- gaseous InMe2, name: dimethylindium: binary-encounter-Bethe (BEB) theory on Hartree-Fock orbitals with an ωB97M-V threshold (remark: not checked against measurements) electron-impact ionization rate coefficient (Maxwellian electrons, kT = 2 eV) 8.6e-16 m³/s, electron-impact ionization rate coefficient (Maxwellian electrons, kT = 3 eV) 4.3e-15 m³/s, electron-impact ionization rate coefficient (Maxwellian electrons, kT = 5 eV) 2e-14 m³/s, electron-impact ionization rate coefficient (Maxwellian electrons, kT = 10 eV) 8.5e-14 m³/s
- gaseous SnS, name: tin monosulfide: binary-encounter-Bethe (BEB) theory on Hartree-Fock orbitals with an ωB97M-V threshold (remark: not checked against measurements) electron-impact ionization rate coefficient (Maxwellian electrons, kT = 2 eV) 7.7e-16 m³/s, electron-impact ionization rate coefficient (Maxwellian electrons, kT = 3 eV) 4.9e-15 m³/s, electron-impact ionization rate coefficient (Maxwellian electrons, kT = 5 eV) 2.4e-14 m³/s, electron-impact ionization rate coefficient (Maxwellian electrons, kT = 10 eV) 9.2e-14 m³/s
- gaseous InMe2(hfac), name: (hexafluoroacetylacetonato)dimethylindium: binary-encounter-Bethe (BEB) theory on Hartree-Fock orbitals with an ωB97M-V threshold (remark: not checked against measurements) electron-impact ionization rate coefficient (Maxwellian electrons, kT = 2 eV) 2.8e-16 m³/s, electron-impact ionization rate coefficient (Maxwellian electrons, kT = 3 eV) 2.5e-15 m³/s, electron-impact ionization rate coefficient (Maxwellian electrons, kT = 5 eV) 1.9e-14 m³/s, electron-impact ionization rate coefficient (Maxwellian electrons, kT = 10 eV) 1.2e-13 m³/s
- gaseous ZrH(NHMe)3, name: hydridotris(methylamido)zirconium: binary-encounter-Bethe (BEB) theory on Hartree-Fock orbitals with an ωB97M-V threshold (remark: not checked against measurements; Hartree-Fock's electronic state may differ from DFT's) electron-impact ionization rate coefficient (Maxwellian electrons, kT = 2 eV) 6.7e-16 m³/s, electron-impact ionization rate coefficient (Maxwellian electrons, kT = 3 eV) 4.8e-15 m³/s, electron-impact ionization rate coefficient (Maxwellian electrons, kT = 5 eV) 2.9e-14 m³/s, electron-impact ionization rate coefficient (Maxwellian electrons, kT = 10 eV) 1.4e-13 m³/s
- gaseous MnO(OH), name: hydroxooxomanganese: binary-encounter-Bethe (BEB) theory on Hartree-Fock orbitals with an ωB97M-V threshold (remark: not checked against measurements; its ionization threshold is unsure; Hartree-Fock's electronic state may differ from DFT's; spin-contaminated) electron-impact ionization rate coefficient (Maxwellian electrons, kT = 2 eV) 8e-17 m³/s, electron-impact ionization rate coefficient (Maxwellian electrons, kT = 3 eV) 7.8e-16 m³/s, electron-impact ionization rate coefficient (Maxwellian electrons, kT = 5 eV) 5.9e-15 m³/s, electron-impact ionization rate coefficient (Maxwellian electrons, kT = 10 eV) 3.5e-14 m³/s
- gaseous P(vinyl), name: vinylphosphorus: binary-encounter-Bethe (BEB) theory on Hartree-Fock orbitals with an ωB97M-V threshold (remark: not checked against measurements) electron-impact ionization rate coefficient (Maxwellian electrons, kT = 2 eV) 3.6e-16 m³/s, electron-impact ionization rate coefficient (Maxwellian electrons, kT = 3 eV) 2.6e-15 m³/s, electron-impact ionization rate coefficient (Maxwellian electrons, kT = 5 eV) 1.5e-14 m³/s, electron-impact ionization rate coefficient (Maxwellian electrons, kT = 10 eV) 6.7e-14 m³/s
- gaseous SbCl2(NHMe), name: dichloro(methylamido)antimony: binary-encounter-Bethe (BEB) theory on Hartree-Fock orbitals with an ωB97M-V threshold (remark: not checked against measurements) electron-impact ionization rate coefficient (Maxwellian electrons, kT = 2 eV) 3.8e-16 m³/s, electron-impact ionization rate coefficient (Maxwellian electrons, kT = 3 eV) 3.2e-15 m³/s, electron-impact ionization rate coefficient (Maxwellian electrons, kT = 5 eV) 2.1e-14 m³/s, electron-impact ionization rate coefficient (Maxwellian electrons, kT = 10 eV) 1.1e-13 m³/s
- gaseous CuCl(SMe2), name: chloro(dimethyl sulfide)copper: binary-encounter-Bethe (BEB) theory on Hartree-Fock orbitals with an ωB97M-V threshold (remark: not checked against measurements; its ionization threshold is unsure; Hartree-Fock's electronic state may differ from DFT's) electron-impact ionization rate coefficient (Maxwellian electrons, kT = 2 eV) 5.4e-16 m³/s, electron-impact ionization rate coefficient (Maxwellian electrons, kT = 3 eV) 3.6e-15 m³/s, electron-impact ionization rate coefficient (Maxwellian electrons, kT = 5 eV) 2.1e-14 m³/s, electron-impact ionization rate coefficient (Maxwellian electrons, kT = 10 eV) 1e-13 m³/s
- gaseous Se(SiH3)Cl, name: chloro(silyl)selenium: binary-encounter-Bethe (BEB) theory on Hartree-Fock orbitals with an ωB97M-V threshold (remark: not checked against measurements) electron-impact ionization rate coefficient (Maxwellian electrons, kT = 2 eV) 3.9e-16 m³/s, electron-impact ionization rate coefficient (Maxwellian electrons, kT = 3 eV) 2.9e-15 m³/s, electron-impact ionization rate coefficient (Maxwellian electrons, kT = 5 eV) 1.8e-14 m³/s, electron-impact ionization rate coefficient (Maxwellian electrons, kT = 10 eV) 8.9e-14 m³/s
- gaseous BaMe2, name: dimethylbarium: binary-encounter-Bethe (BEB) theory on Hartree-Fock orbitals with an ωB97M-V threshold (remark: not checked against measurements; too low, as an outer core shell is left out) electron-impact ionization rate coefficient (Maxwellian electrons, kT = 2 eV) 1.9e-15 m³/s, electron-impact ionization rate coefficient (Maxwellian electrons, kT = 3 eV) 9.1e-15 m³/s, electron-impact ionization rate coefficient (Maxwellian electrons, kT = 5 eV) 3.7e-14 m³/s, electron-impact ionization rate coefficient (Maxwellian electrons, kT = 10 eV) 1.3e-13 m³/s
- gaseous GeMe2(vinyl), name: dimethyl(vinyl)germanium: binary-encounter-Bethe (BEB) theory on Hartree-Fock orbitals with an ωB97M-V threshold (remark: not checked against measurements) electron-impact ionization rate coefficient (Maxwellian electrons, kT = 2 eV) 8e-16 m³/s, electron-impact ionization rate coefficient (Maxwellian electrons, kT = 3 eV) 4.5e-15 m³/s, electron-impact ionization rate coefficient (Maxwellian electrons, kT = 5 eV) 2.4e-14 m³/s, electron-impact ionization rate coefficient (Maxwellian electrons, kT = 10 eV) 1.1e-13 m³/s
- gaseous BH2(CO), name: carbonyldihydridoboron: binary-encounter-Bethe (BEB) theory on Hartree-Fock orbitals with an ωB97M-V threshold (remark: not checked against measurements) electron-impact ionization rate coefficient (Maxwellian electrons, kT = 2 eV) 1.3e-16 m³/s, electron-impact ionization rate coefficient (Maxwellian electrons, kT = 3 eV) 9.2e-16 m³/s, electron-impact ionization rate coefficient (Maxwellian electrons, kT = 5 eV) 5.8e-15 m³/s, electron-impact ionization rate coefficient (Maxwellian electrons, kT = 10 eV) 3.2e-14 m³/s
- gaseous FeBr(CO)3, name: bromotricarbonyliron: binary-encounter-Bethe (BEB) theory on Hartree-Fock orbitals with an ωB97M-V threshold (remark: not checked against measurements; Hartree-Fock's electronic state may differ from DFT's; a ground state's spin is unsure) electron-impact ionization rate coefficient (Maxwellian electrons, kT = 2 eV) 3.4e-16 m³/s, electron-impact ionization rate coefficient (Maxwellian electrons, kT = 3 eV) 2.5e-15 m³/s, electron-impact ionization rate coefficient (Maxwellian electrons, kT = 5 eV) 1.6e-14 m³/s, electron-impact ionization rate coefficient (Maxwellian electrons, kT = 10 eV) 8.5e-14 m³/s
- gaseous TiCl3(O2CH), name: trichloro(formato)titanium: binary-encounter-Bethe (BEB) theory on Hartree-Fock orbitals with an ωB97M-V threshold (remark: not checked against measurements; Hartree-Fock's electronic state may differ from DFT's) electron-impact ionization rate coefficient (Maxwellian electrons, kT = 2 eV) 1.6e-16 m³/s, electron-impact ionization rate coefficient (Maxwellian electrons, kT = 3 eV) 1.8e-15 m³/s, electron-impact ionization rate coefficient (Maxwellian electrons, kT = 5 eV) 1.5e-14 m³/s, electron-impact ionization rate coefficient (Maxwellian electrons, kT = 10 eV) 9.3e-14 m³/s
- gaseous Mo(PhEt), name: (ethylbenzene)molybdenum: binary-encounter-Bethe (BEB) theory on Hartree-Fock orbitals with an ωB97M-V threshold (remark: not checked against measurements; Hartree-Fock's electronic state may differ from DFT's) electron-impact ionization rate coefficient (Maxwellian electrons, kT = 2 eV) 4.7e-15 m³/s, electron-impact ionization rate coefficient (Maxwellian electrons, kT = 3 eV) 1.9e-14 m³/s, electron-impact ionization rate coefficient (Maxwellian electrons, kT = 5 eV) 7e-14 m³/s, electron-impact ionization rate coefficient (Maxwellian electrons, kT = 10 eV) 2.5e-13 m³/s
- gaseous AuMe(PF3), name: methyl(trifluorophosphine)gold: binary-encounter-Bethe (BEB) theory on Hartree-Fock orbitals with an ωB97M-V threshold (remark: not checked against measurements; Hartree-Fock's electronic state may differ from DFT's) electron-impact ionization rate coefficient (Maxwellian electrons, kT = 2 eV) 2.6e-16 m³/s, electron-impact ionization rate coefficient (Maxwellian electrons, kT = 3 eV) 2.1e-15 m³/s, electron-impact ionization rate coefficient (Maxwellian electrons, kT = 5 eV) 1.4e-14 m³/s, electron-impact ionization rate coefficient (Maxwellian electrons, kT = 10 eV) 7.8e-14 m³/s
- gaseous AlH2(hmds), name: (bis(trimethylsilyl)amido)dihydridoaluminium: binary-encounter-Bethe (BEB) theory on Hartree-Fock orbitals with an ωB97M-V threshold (remark: not checked against measurements) electron-impact ionization rate coefficient (Maxwellian electrons, kT = 2 eV) 5.5e-16 m³/s, electron-impact ionization rate coefficient (Maxwellian electrons, kT = 3 eV) 4.9e-15 m³/s, electron-impact ionization rate coefficient (Maxwellian electrons, kT = 5 eV) 3.5e-14 m³/s, electron-impact ionization rate coefficient (Maxwellian electrons, kT = 10 eV) 1.9e-13 m³/s
- gaseous GeMe2(NMe2), name: (dimethylamido)dimethylgermanium: binary-encounter-Bethe (BEB) theory on Hartree-Fock orbitals with an ωB97M-V threshold (remark: not checked against measurements) electron-impact ionization rate coefficient (Maxwellian electrons, kT = 2 eV) 9.2e-16 m³/s, electron-impact ionization rate coefficient (Maxwellian electrons, kT = 3 eV) 5e-15 m³/s, electron-impact ionization rate coefficient (Maxwellian electrons, kT = 5 eV) 2.6e-14 m³/s, electron-impact ionization rate coefficient (Maxwellian electrons, kT = 10 eV) 1.2e-13 m³/s
- gaseous Ni(EtCp), name: (ethylcyclopentadienyl)nickel: binary-encounter-Bethe (BEB) theory on Hartree-Fock orbitals with an ωB97M-V threshold (remark: not checked against measurements; Hartree-Fock's electronic state may differ from DFT's) electron-impact ionization rate coefficient (Maxwellian electrons, kT = 2 eV) 1.4e-15 m³/s, electron-impact ionization rate coefficient (Maxwellian electrons, kT = 3 eV) 6.8e-15 m³/s, electron-impact ionization rate coefficient (Maxwellian electrons, kT = 5 eV) 3.1e-14 m³/s, electron-impact ionization rate coefficient (Maxwellian electrons, kT = 10 eV) 1.4e-13 m³/s
- gaseous SnMe3(OSiMe3), name: trimethyl(trimethylsiloxo)tin: binary-encounter-Bethe (BEB) theory on Hartree-Fock orbitals with an ωB97M-V threshold (remark: not checked against measurements) electron-impact ionization rate coefficient (Maxwellian electrons, kT = 2 eV) 4.6e-16 m³/s, electron-impact ionization rate coefficient (Maxwellian electrons, kT = 3 eV) 4.1e-15 m³/s, electron-impact ionization rate coefficient (Maxwellian electrons, kT = 5 eV) 3e-14 m³/s, electron-impact ionization rate coefficient (Maxwellian electrons, kT = 10 eV) 1.7e-13 m³/s
- gaseous SiH2(SiMe3), name: dihydrido(trimethylsilyl)silicon: binary-encounter-Bethe (BEB) theory on Hartree-Fock orbitals with an ωB97M-V threshold (remark: not checked against measurements) electron-impact ionization rate coefficient (Maxwellian electrons, kT = 2 eV) 7.1e-16 m³/s, electron-impact ionization rate coefficient (Maxwellian electrons, kT = 3 eV) 4.5e-15 m³/s, electron-impact ionization rate coefficient (Maxwellian electrons, kT = 5 eV) 2.6e-14 m³/s, electron-impact ionization rate coefficient (Maxwellian electrons, kT = 10 eV) 1.2e-13 m³/s
- gaseous NCl3, name: nitrogen trichloride: binary-encounter-Bethe (BEB) theory on Hartree-Fock orbitals with an ωB97M-V threshold (remark: not checked against measurements) electron-impact ionization rate coefficient (Maxwellian electrons, kT = 2 eV) 1.6e-16 m³/s, electron-impact ionization rate coefficient (Maxwellian electrons, kT = 3 eV) 1.6e-15 m³/s, electron-impact ionization rate coefficient (Maxwellian electrons, kT = 5 eV) 1.2e-14 m³/s, electron-impact ionization rate coefficient (Maxwellian electrons, kT = 10 eV) 6.9e-14 m³/s
- gaseous OSiMe3, name: trimethylsiloxyl radical: binary-encounter-Bethe (BEB) theory on Hartree-Fock orbitals with an ωB97M-V threshold (remark: not checked against measurements) electron-impact ionization rate coefficient (Maxwellian electrons, kT = 2 eV) 1.4e-16 m³/s, electron-impact ionization rate coefficient (Maxwellian electrons, kT = 3 eV) 1.5e-15 m³/s, electron-impact ionization rate coefficient (Maxwellian electrons, kT = 5 eV) 1.2e-14 m³/s, electron-impact ionization rate coefficient (Maxwellian electrons, kT = 10 eV) 7.6e-14 m³/s
- gaseous NbCl4(SMe), name: tetrachloro(methanethiolato)niobium: binary-encounter-Bethe (BEB) theory on Hartree-Fock orbitals with an ωB97M-V threshold (remark: not checked against measurements; Hartree-Fock's electronic state may differ from DFT's) electron-impact ionization rate coefficient (Maxwellian electrons, kT = 2 eV) 3.9e-16 m³/s, electron-impact ionization rate coefficient (Maxwellian electrons, kT = 3 eV) 3.7e-15 m³/s, electron-impact ionization rate coefficient (Maxwellian electrons, kT = 5 eV) 2.7e-14 m³/s, electron-impact ionization rate coefficient (Maxwellian electrons, kT = 10 eV) 1.5e-13 m³/s
- gaseous i-C3F7OCH3, name: heptafluoroisopropyl methyl ether: binary-encounter-Bethe (BEB) theory on Hartree-Fock orbitals with an ωB97M-V threshold (remark: not checked against measurements) electron-impact ionization rate coefficient (Maxwellian electrons, kT = 2 eV) 3.7e-17 m³/s, electron-impact ionization rate coefficient (Maxwellian electrons, kT = 3 eV) 5e-16 m³/s, electron-impact ionization rate coefficient (Maxwellian electrons, kT = 5 eV) 5.7e-15 m³/s, electron-impact ionization rate coefficient (Maxwellian electrons, kT = 10 eV) 4.9e-14 m³/s
- gaseous Fe(acac), name: (acetylacetonato)iron: binary-encounter-Bethe (BEB) theory on Hartree-Fock orbitals with an ωB97M-V threshold (remark: not checked against measurements; Hartree-Fock's electronic state may differ from DFT's; a ground state's spin is unsure) electron-impact ionization rate coefficient (Maxwellian electrons, kT = 2 eV) 1.3e-15 m³/s, electron-impact ionization rate coefficient (Maxwellian electrons, kT = 3 eV) 6e-15 m³/s, electron-impact ionization rate coefficient (Maxwellian electrons, kT = 5 eV) 2.7e-14 m³/s, electron-impact ionization rate coefficient (Maxwellian electrons, kT = 10 eV) 1.2e-13 m³/s
- gaseous Sn(OH)(acac), name: (acetylacetonato)(hydroxo)tin: binary-encounter-Bethe (BEB) theory on Hartree-Fock orbitals with an ωB97M-V threshold (remark: not checked against measurements) electron-impact ionization rate coefficient (Maxwellian electrons, kT = 2 eV) 4.9e-16 m³/s, electron-impact ionization rate coefficient (Maxwellian electrons, kT = 3 eV) 3.6e-15 m³/s, electron-impact ionization rate coefficient (Maxwellian electrons, kT = 5 eV) 2.3e-14 m³/s, electron-impact ionization rate coefficient (Maxwellian electrons, kT = 10 eV) 1.2e-13 m³/s
- gaseous HfCpBr, name: bromo(cyclopentadienyl)hafnium: binary-encounter-Bethe (BEB) theory on Hartree-Fock orbitals with an ωB97M-V threshold (remark: not checked against measurements; Hartree-Fock's electronic state may differ from DFT's; a ground state's spin is unsure; spin-contaminated) electron-impact ionization rate coefficient (Maxwellian electrons, kT = 2 eV) 1.8e-15 m³/s, electron-impact ionization rate coefficient (Maxwellian electrons, kT = 3 eV) 9.2e-15 m³/s, electron-impact ionization rate coefficient (Maxwellian electrons, kT = 5 eV) 4.2e-14 m³/s, electron-impact ionization rate coefficient (Maxwellian electrons, kT = 10 eV) 1.7e-13 m³/s
- gaseous Si(O)MeF, name: fluoro(methyl)oxosilicon: binary-encounter-Bethe (BEB) theory on Hartree-Fock orbitals with an ωB97M-V threshold (remark: not checked against measurements) electron-impact ionization rate coefficient (Maxwellian electrons, kT = 2 eV) 1e-16 m³/s, electron-impact ionization rate coefficient (Maxwellian electrons, kT = 3 eV) 9.9e-16 m³/s, electron-impact ionization rate coefficient (Maxwellian electrons, kT = 5 eV) 7.5e-15 m³/s, electron-impact ionization rate coefficient (Maxwellian electrons, kT = 10 eV) 4.5e-14 m³/s
- gaseous ZnF2, name: zinc difluoride: binary-encounter-Bethe (BEB) theory on Hartree-Fock orbitals with an ωB97M-V threshold (remark: not checked against measurements) electron-impact ionization rate coefficient (Maxwellian electrons, kT = 2 eV) 1.5e-17 m³/s, electron-impact ionization rate coefficient (Maxwellian electrons, kT = 3 eV) 2.4e-16 m³/s, electron-impact ionization rate coefficient (Maxwellian electrons, kT = 5 eV) 2.5e-15 m³/s, electron-impact ionization rate coefficient (Maxwellian electrons, kT = 10 eV) 2e-14 m³/s
- gaseous O3, name: ozone: binary-encounter-Bethe (BEB) theory on Hartree-Fock orbitals with an ωB97M-V threshold (remark: not checked against measurements; its ionization threshold is unsure; spin-contaminated) electron-impact ionization rate coefficient (Maxwellian electrons, kT = 2 eV) 1.6e-17 m³/s, electron-impact ionization rate coefficient (Maxwellian electrons, kT = 3 eV) 2.1e-16 m³/s, electron-impact ionization rate coefficient (Maxwellian electrons, kT = 5 eV) 2.1e-15 m³/s, electron-impact ionization rate coefficient (Maxwellian electrons, kT = 10 eV) 1.6e-14 m³/s
- gaseous Si(NHMe), name: (methylamido)silicon: binary-encounter-Bethe (BEB) theory on Hartree-Fock orbitals with an ωB97M-V threshold (remark: not checked against measurements) electron-impact ionization rate coefficient (Maxwellian electrons, kT = 2 eV) 1.2e-15 m³/s, electron-impact ionization rate coefficient (Maxwellian electrons, kT = 3 eV) 5.5e-15 m³/s, electron-impact ionization rate coefficient (Maxwellian electrons, kT = 5 eV) 2.2e-14 m³/s, electron-impact ionization rate coefficient (Maxwellian electrons, kT = 10 eV) 8.3e-14 m³/s